## SbAsO4 [I4_1/a]
r2SCAN+rVV10 results
mean electron mass: 0.57 m_e

## Li3Cu [Pmm2]
HSE06 results
bulk modulus: 26 GPa

## ZrAuCu [I4mm]
PBEsol results
density of states within about 0.2 eV of the Fermi level: 0.541 states/eV per atom
mean Fermi velocity: 2.354 10⁵ m/s
shear modulus (Hill average): 37.82 GPa
Young's modulus (Hill average): 104.9 GPa
elastic constant C11: 164.0 GPa
elastic constant C12: 153.1 GPa

## La3RuSb [Pm-3m]
HSE06 results
bulk modulus: 56 GPa

## PtRhAl2 [I4/mmm]
PBEsol results
remark: without LO-TO splitting
top optical phonon: 340 cm-1

## B19 TiPt, [100]–[010] shear strain: +2.25%
r2SCAN+rVV10 results
density of states within about 0.2 eV of the Fermi level: 0.855 states/eV per atom
mean Fermi velocity: 3.721 10⁵ m/s
energy relative to the unstrained cell: 1.787 meV/atom
shear stress: 1.651 GPa

## TiRuFeGe [F-43m], +3% [001] uniaxial strain, lateral dimensions fixed
PET-OMat-S (machine-learned potential) results
energy relative to the unstrained cell: 13.01 meV/atom
uniaxial stress, positive in tension: 10.23 GPa

## gallium orthoarsenate [I-4]
HSE06 results
calculated band gap: 5.5 eV

## Li2H4O2BrI [Pmm2], [001] axis strained uniaxially by -1%
DD-RSH-CAM results
calculated smallest direct gap: 6.538 eV

## BeCdZn2S4 [R3m], (0001) in-plane biaxial strain of +1.5%
r²SCAN results
energy relative to the unstrained cell: 3.710 meV/atom
mean in-plane stress, positive in tension: 1.979 GPa

## InAl3SbAs3 [P3m1], (10-10) in-plane biaxial strain of -1.5%
DD-RSH-CAM results
calculated band gap: 1.2 eV

## GaAl3P2As2 [Pmm2], at 3 GPa
PBEsol results
remark: without LO-TO splitting
top optical phonon: 452 cm-1